Computed values

When orthorhombic InNaK₂Sb₂ (Cmce, orthorhombic) is calculated with HSE06, the calculated E_g (direct) is 1.27 eV. We ran HSE06 on monoclinic Na₂Si₂O₅ (Cc, monoclinic) and found that its calculated E_g (direct) is 6.09 eV. We ran HSE06 on monoclinic Cs₂S₂O₇ (C2, monoclinic) and found that its calculated E_g (direct) is 6.98 eV. We ran HSE06 on hexagonal TaKSe₂ (P-6m2, hexagonal) and found that its calculated E_g (direct) is 1.52 eV and its mass density is 7.00 g/cm^3. We ran HSE06 on orthorhombic BeCs₂GeSe₄ (Fddd, orthorhombic) and found that its calculated E_g (direct) is 3.04 eV. When rhombohedral Sr₂TlSbO₆ (R3, rhombohedral) is calculated with HSE06, the calculated E_g (direct) is 3.42 eV, the mass density is 6.60 g/cm^3 and the energy relative to competing phases is 26 meV/atom. When tetragonal SnMgBaS₄ (I-4, tetragonal) is calculated with HSE06, the calculated E_g (direct) is 3.85 eV. When monoclinic HBO₂ (P2₁, monoclinic) is calculated with HSE06, the calculated E_g (direct) is 9.11 eV. We ran r2SCAN+rVV10 on NaGaI2 (Cmcm) and found that its calculated E_g (direct) is 2.03 eV. When monoclinic PtNa₂Cl₆ (P2₁/c, monoclinic) is calculated with HSE06, the calculated E_g (direct) is 3.32 eV. We ran HSE06 on 3R-ZrCl2 (R3m) and found that its calculated E_g (direct) is 2.04 eV. Experimentally, In2CdSe4 (α, P-42m) has a smallest direct gap of 1.73 eV (absorption edge). When spinel In₂CdSe₄ is calculated with HSE06, the calculated E_g (direct) is 1.20 eV. We ran HSE06 on tetragonal ZnBaRaN₂ (P4/nmm, tetragonal) and found that its calculated E_g (direct) is 1.27 eV and its calculated E_g (with SOC) is 1.17 eV. When CsSb(CO3)F2 (P1) is calculated with PBE0, the calculated E_g (direct) is 6.28 eV and the mass density is 3.70 g/cm^3. We ran HSE06 on tetragonal CdCs₃Br₅ (I4/mcm, tetragonal) and found that its calculated E_g (direct) is 4.36 eV. When wolframite InTaO4 (P2/c) is calculated with r2SCAN, the calculated E_g (direct) is 4.45 eV. In experiments on Cu2SiSe3 (Cc), the density is 5.15 g/cm³ (β, monoclinic). We ran HSE06 on monoclinic Cu₂SiSe₃ (Cc, monoclinic) and found that its calculated E_g (direct) is 1.49 eV, its mass density is 5.15 g/cm^3 and its energy relative to competing phases is -20 meV/atom. In experiments on HBr (cubic, Fm-3m), the density is 2.78 g/cm³ (100 K). We ran HSE06 on orthorhombic HBr (Cmc2₁, orthorhombic) and found that its calculated E_g (direct) is 6.21 eV and its mass density is 2.26 g/cm^3. We ran HSE06 on Sr3SnSeS3 (Cm) and found that its calculated E_g (direct) is 1.27 eV, its calculated E_g (with SOC) is 1.18 eV, its mass density is 4.10 g/cm^3 and its energy relative to competing phases is 15 meV/atom. We ran HSE06 on PaReO6 (R-3) and found that its calculated E_g (direct) is 2.88 eV. When TeCl (C2/m) is calculated with HSE06, the calculated E_g (direct) is 1.64 eV. We ran HSE06 on orthorhombic Cu₂LiBr₃ (Imm2, orthorhombic) and found that its calculated E_g (direct) is 2.94 eV. When monoclinic Cd₂LaSbO₆ (Pc, monoclinic) is calculated with r2SCAN, the calculated E_g (direct) is 2.33 eV. In experiments on GaSb (F-43m), the band gap is 0.68 eV (300 K). We ran HSE06 on GaSb and found that its calculated E_g (direct) is 0.77 eV. When tetragonal HgCs₂S₂ (I4/mmm, tetragonal) is calculated with HSE06, the calculated E_g (direct) is 3.11 eV. When AgCdI3 (Cc) is calculated with HSE06, the calculated E_g (direct) is 2.92 eV and the mass density is 4.83 g/cm^3. We ran r2SCAN+rVV10 on trigonal SnCa₂SbI₅ (P3m1, trigonal) and found that its calculated E_g (direct) is 1.30 eV. When trigonal LuBaRbF₆ (P312, trigonal) is calculated with HSE06, the calculated E_g (direct) is 8.28 eV. We ran HSE06 on rhombohedral In₂CaP₂ (R-3m, rhombohedral) and found that its calculated E_g (direct) is 1.17 eV. When monoclinic Mg₅SrAs₄ (P2/m, monoclinic) is calculated with HSE06, the calculated E_g (direct) is 1.60 eV. We ran HSE06 on orthorhombic MgPH (Ama2, orthorhombic) and found that its calculated E_g (direct) is 3.13 eV. We ran HSE06 on trigonal AlBaGeF (P3m1, trigonal) and found that its calculated E_g (direct) is 1.65 eV.